{"formula": "gallium arsenide", "case": "Sn_{As}, charge 0, spin 1/2, about C1 symmetry, nucleus: As with 4 Ga at 2.45 to 2.48 Å, 3.98 Å from the atom with the most spin", "xc": "HSE06", "remark": "probably depends on the cell's size; sensitive to the k-mesh; the isotropic part lacks core polarization; in a test radical the isotropic part was over 25% off the all-electron value", "⁷⁵As isotropic hfcc [MHz]": 20.7, "⁷⁵As anisotropic HFCC (A∥ − A_iso)/2 [MHz]": 20.6}